DFT results

Crystal; Space group; Theory; Volume [Å³/atom]
rhombohedral CuLiH₂; R3̄m; r2SCAN; 9
triclinic Al₂OsFe₂Si₃; P1̄; r2SCAN; 13